Relaxed structures from a DFT study of the recoil ejection of Br from the surface of initially bare Si(100), with buckled dimers (p(2×2)), then modified (added Br: 8.5 per nm²)

They can include metastable forms, forms that only their symmetry keeps from distorting, and reference structures, such as a clean host or a free molecule. Many lattices were held, and may come from another functional. Learned potentials proposed many of the starting structures, and made any amorphous part.

A slab (10 Br, 16 H and 56 Si atoms), relaxed in r2SCAN with the first 32 atoms held:
82
Lattice="10.8715 0 0 0 10.8715 0 0 0 26.8" pbc="T T F"
H 0.814 0.797 2.007
H 6.227 0.815 2
H 1.92 1.904 2.007
H 7.338 1.927 2
H 3.515 3.532 2.007
H 8.969 3.509 2
H 4.622 4.638 2.007
H 10.08 4.62 2
H 6.25 6.233 2.007
H 0.791 6.251 2
H 7.356 7.339 2.007
H 1.903 7.362 2
H 3.533 8.945 2
H 8.951 8.968 2.007
H 4.644 10.056 2
H 10.057 10.074 2.007
Si 0 0 2.929
Si 5.436 0 2.929
Si 2.718 2.718 2.929
Si 8.154 2.718 2.929
Si 0 5.436 2.929
Si 5.436 5.436 2.929
Si 2.718 8.154 2.929
Si 8.154 8.154 2.929
Si 4.077 1.359 4.287
Si 9.513 1.359 4.287
Si 1.359 4.077 4.287
Si 6.795 4.077 4.287
Si 4.077 6.795 4.287
Si 9.513 6.795 4.287
Si 1.359 9.513 4.287
Si 6.795 9.513 4.287
Si 8.141 0.012 5.643
Si 5.497 2.663 5.629
Si 10.855 2.743 5.638
Si 2.685 5.468 5.624
Si 5.425 8.163 5.639
Si 10.86 8.161 5.646
Si 8.168 5.41 5.67
Si 2.728 10.865 5.668
Si 4.1 4.064 6.824
Si 1.349 1.401 6.963
Si 1.319 6.811 7.037
Si 6.771 6.784 6.963
Si 9.488 9.532 6.98
Si 6.843 1.339 7.098
Si 9.537 4.058 7.091
Si 4.092 9.492 7.058
Si 2.762 2.811 8.217
Si 5.354 5.393 8.232
Si 10.84 0.065 8.295
Si 8.128 8.137 8.301
Si 2.708 8.124 8.417
Si 8.227 2.683 8.522
Si 0.021 5.436 8.478
Si 5.471 10.825 8.455
Si 4.039 1.429 9.597
Si 6.749 4.136 9.644
Si 1.318 9.596 9.637
Si 1.704 4.287 9.705
Si 3.809 6.44 9.667
Si 9.441 6.821 9.762
Si 6.773 9.351 9.806
Si 9.667 1.339 9.933
Si 2.311 0.497 10.843
Si 5.315 2.85 10.944
Si 7.566 5.921 10.915
Si 5.678 7.445 10.917
Si 10.462 8.63 10.872
Si 0.774 2.367 11.043
Si 8.678 10.221 11.024
Br 6.538 1.636 12.319
Br 4.101 4.118 12.324
Br 3.26 10.637 12.712
Br 0.434 8.334 12.916
Br 7.965 5.368 13.026
Br 5.193 7.752 13.071
Br 8.256 9.955 13.217
Si 0.565 2.935 13.361
Br 0.708 5.137 13.38
Br 9.508 2.299 14.217
Br 2.058 2.242 14.839
